| Compound | Space group | Case | Theory | Remark | Result |
|---|---|---|---|---|---|
| the third transition state in the aqueous cleavage of the Ga-O bond of Ga(OH)2(H2O)-OSi(OH)3 (a cluster model of a silicate of Ga) by HF | - | 3 further explicit waters, etchant at 1 mol/L, a path on which the metal first binds the new group; at this point: Ga-O breaks | ωB97M-V/SMD//B3LYP-D4 | - | WBI(Ga–O_leaving) 0.15; central Ga atomic charge (IAO) 1.41 e; q_IAO(leaving O) -0.88 e |
| (2×2)-O/Ir(111), 0.25 ML in fcc hollow sites | - | band of the rock of CH2 bonded to C and Ir (mixed with the skeletal bend at C bonded to three C and Pt; one mode per cell) at the reacting site after the step Pt(MeCp)Me3 → C9H15Pt* + H* (Pt(MeCp)Me3 dissociates at a C-H bond of the ring's methyl), supercell cross-section 1.0 nm² | PBEsol | not checked against measurements; the product may have lower forms; less sure, as it couples to atoms that were held | out-of-plane IR intensity per cell 0.7 km/mol |
| monoclinic ZrO2 | P21/c | nitrogen-for-oxygen substitution paired with a nitrogen-for-oxygen substitution (N_O–N_O), charge +1, spin 1/2, on the O site with 3 Zr at a mean 2.09 Å and the O site with 3 Zr at a mean 2.09 Å, about C1 symmetry, nucleus: O with 4 Zr at 2.16 to 2.28 Å, 5.09 Å from the atom with the most spin | HSE06 | - | ¹⁷O A_iso -5.62 MHz; anisotropic ¹⁷O hyperfine coupling constant b (A∥ = a + 2b) -1.12 MHz; ¹⁷O NQCC -0.88 MHz; asymmetry parameter η 0.13; spin density integrated over the atom's Voronoi cell 0.007 electrons; s-orbital spin population in the atom's PAW sphere 0.001 electrons |
| low-density non-crystalline InGaZnO4 (mass density 4.75 g/cm³) | - | In atom (neighbours O at 2.07, 2.11, 2.11, 2.18 and 2.27 Å; nearest metal Zn at 3.28 Å; 3.51 Å from the defect) at an O vacancy holding one H (charge 0; as H on metal; the missing O was bonded to 1 In and 3 Zn; nearest metals Zn at 1.8 Å, Zn at 1.9 Å, In at 2.1 Å, Zn at 2.3 Å and Zn at 3.4 Å) | r2SCAN | not checked against measurements; a learned potential made the glass; this method's Ga and In couplings were 30 to 70% too small in two measured radicals; the isotropic part lacks core polarization; this form is never the stable one in HSE06 | a_iso(¹¹⁵In) 48.8 MHz; weakest principal hyperfine coupling to the indium-115 nucleus 48.4 MHz; principal hyperfine parameter Aii of ¹¹⁵In (second largest in magnitude) 48.5 MHz; principal value of A(¹¹⁵In) with the largest magnitude 49.6 MHz |
| Ru(C6H6)(chd)/purge/O3/purge cycle for thermal Ru ALD on Ru(10-11) | - | doses: 10 Pa for 2 s then 100 Pa for 10 s, with 5 s purges, chd: 1,3-cyclohexadiene | a mean-field microkinetic model on optB88-vdW//rev-vdW-DF2 (worse than guessing on published processes) | this model missed its lab check; the model has no sink for the precursor's carbon, so any that stays limits growth; no sign that the precursor is stable; saturation is unsure, as dense layers rebuild the surface | T_max of the ALD window (temperature scan from 50 to 400 °C) 400 °C |
| the gas-phase dissociative ionization e⁻ + MoF5(SMe) → MoF5 + SMe⁺ (rearranged) + 2 e⁻ | - | - | ωB97M-V//ωB97X-D3(BJ) | not checked against measurements; far from the other functionals | reaction threshold energy from thermochemistry at 0 K 8.94 eV |
| clean anatase TiO2(101) surface | - | ordered monolayer of the carboxylic acid C7H5F9O2 (R-COOH → RCOO* + H*, R = 1H,1H,2H,2H-perfluorohexyl, H* on a surface anion), 2.58 molecules per square nanometre, with 1 in the computational cell | optB88-vdW on rev-vdW-DF2 geometries | this kind of calculation missed its lab check; such changes were mostly too negative | change in work function after coating, taken as the vacuum-level step with band bending neglected 0.05 eV |
| dissociation of adsorbed Ti(C6H6) into adsorbed Ti and adsorbed C6H6 on the mixed Si/Ti-terminated Ti5Si3(0001) surface | - | - | optB88-vdW//rev-vdW-DF2 | this method puts whole depositions too far uphill; the program warned about an electronic state | surface reaction energy ΔE, each adsorbate in its own cell 0.41 eV |
| pristine monoclinic HfO2(-111) | - | F atom (in F4W; bonded to W; F-W 1.84 Å) of the adsorbed product of the step WF5* → WF4* + F* (earlier: WF6 dissociates at its bond to F), adsorbate coverage of 0.76 per nm² | PBEsol ΔSCF on r2SCAN+rVV10 geometries | its lab check passed, but had no case like this; the product may have lower forms | F 1s BE (vs. E_vac of the adsorbate-free surface, one-point calibration to experiment) 691.06 eV |
| gaseous Y(NMe2)3 | - | name: tris(dimethylamido)yttrium | ωB97M-V//ωB97X-D3(BJ) | - | E(cation, optimized) − E(cation, neutral geometry) -0.55 eV; negative-ion energy change on relaxing from the neutral's geometry -0.22 eV |
| gas-phase dissociative ionization e⁻ + GaBr3(NCMe) → GaBr3 + MeCN⁺ + 2 e⁻ | - | NCMe: acetonitrile | CCSD(T)//ωB97X-D3(BJ) | not checked against measurements | reaction threshold energy from thermochemistry at 0 K 12.99 eV |
| amorphous Ga-Zn mixed oxide with a molar Ga-to-Zn ratio of 1:5 | - | O atom (of a hydroxyl; neighbours Zn at 1.99 Å (which has 4 O), Zn at 2.03 Å (4 O), Zn at 2.31 Å (5 O); H at 0.966 Å; 0.97 Å from the defect) at an O vacancy holding two H (charge +2; as one H on metal and a hydroxyl; the missing O was bonded to 4 Zn; nearest metals Zn at 1.9 Å, Zn at 1.9 Å, Zn at 2.3 Å, Zn at 2.9 Å and Zn at 3.1 Å) | HSE06 ΔSCF on r2SCAN geometries | a learned potential made the glass; without the cell's charged background, about 0.2 eV higher per unit of positive charge | O 1s core-level shift (CLS) from the mean O binding energy in the pristine film 1.40 eV |